Simulation summary

Calculations on cubic Ba-Hg compound BaHg (Pm-3m) with PBEsol yield a mass density of 8.241 g/cm³, an average distance from each atom to its closest neighbor of 3.536 angstrom, an a of 4.083 angstrom and a mean Ba-site bond distance (CN = 8) of 3.536 angstrom. In experiments on it, a = 4.133 Å (CsCl type).
With r2SCAN, we obtain for SO3 (P6322) a mass density of 4.466 g/cm³, an average distance from each atom to its closest neighbor of 1.697 angstrom, an a of 4.219 angstrom, a c of 3.863 angstrom and a mean S-site bond distance (CN = 6) of 1.697 angstrom. In the lab, SO3 (gamma, Pna21) shows a density of 2290 kg/m³, or 2.29 g/cm³ (263 K).
With r2SCAN, we obtain for cubic ordered Mg1.75Zn0.25Ge (P-43m) a mass density of 3.470 g/cm³, an average distance from each atom to its closest neighbor of 2.723 angstrom, an a of 6.314 angstrom, a mean Mg–neighbor distance (4 nearest neighbors) of 2.739 angstrom and a mean Zn–neighbor distance (4 nearest neighbors) of 2.700 angstrom.
Calculations on rock salt SrO (uniaxially strained by +1.5% along [001]) with r2SCAN yield a mass density of 4.938 g/cm³, an average distance from each atom to its closest neighbor of 2.577 angstrom, a shortest Sr–X distance (X in the first shell) of 2.577 angstrom, a distance from strontium to the furthest atom in its first coordination sphere of 2.624 angstrom and an average strain perpendicular to the loading direction of -0.300 %. Experiment gives unstrained SrO (rock salt, Fm-3m) a density of 4.99 g/cm³ (300 K, X-ray density).
With r2SCAN, we obtain for orthorhombic NaCN (Pnma) a mass density of 1.030 g/cm³, an average distance from each atom to its closest neighbor of 1.587 angstrom, an a of 9.862 angstrom, a b lattice parameter of 4.278 angstrom, a c of 7.493 angstrom and a mean Na–neighbor distance (4 nearest neighbors) of 2.454 angstrom. Experiment gives NaCN (Fm-3m) a density of 1.6 g/cm³ (298 K).
With r2SCAN, we obtain for Sr2SnO3F2 (P4/nmm) a mass density of 5.183 g/cm³, an average distance from each atom to its closest neighbor of 2.226 angstrom, an a of 3.820 angstrom, a c of 16.69 angstrom and a mean Sn-site bond distance (CN = 5) of 2.017 angstrom.
Calculations on tetragonal Ag2PbSiTe4 (I-42m) with r2SCAN yield a mass density of 5.926 g/cm³, an average distance from each atom to its closest neighbor of 2.679 angstrom, an a of 6.786 angstrom, a c of 11.70 angstrom and a mean Pb-site bond distance (CN = 4) of 3.185 angstrom.
With r2SCAN, we obtain for In4AlN4As (Imm2) a mass density of 6.156 g/cm³, an average distance from each atom to its closest neighbor of 2.150 angstrom, an a of 3.512 angstrom, a b lattice parameter of 3.671 angstrom, a c of 25.83 angstrom and a mean N-site bond distance (CN = 4) of 2.155 angstrom.
With r2SCAN, we obtain for trigonal Cd4Mg2STe5 (P3m1) a mass density of 4.915 g/cm³, an average distance from each atom to its closest neighbor of 2.748 angstrom, an a of 4.524 angstrom, a c of 22.27 angstrom and a mean Mg-site bond distance (CN = 4) of 2.742 angstrom.
With r2SCAN, we obtain for trigonal Cd2HgS2Te (P3m1) a mass density of 5.965 g/cm³, an average distance from each atom to its closest neighbor of 2.589 angstrom, an a of 4.325 angstrom, a c of 10.60 angstrom and a mean Hg-site bond distance (CN = 4) of 2.669 angstrom.
With r2SCAN, we obtain for rhombohedral Ca2AuO2Br (R-3m) a mass density of 5.429 g/cm³, an average distance from each atom to its closest neighbor of 2.278 angstrom, an a of 3.797 angstrom, a c of 28.59 angstrom and a mean Ca-site bond distance (CN = 3) of 2.259 angstrom.
With r2SCAN, we obtain for CGeSi6 (Amm2) a mass density of 2.972 g/cm³, an average distance from each atom to its closest neighbor of 2.147 angstrom, an a of 3.667 angstrom, a b lattice parameter of 7.398 angstrom, a c of 10.43 angstrom and a mean C-site bond distance (CN = 4) of 2.070 angstrom.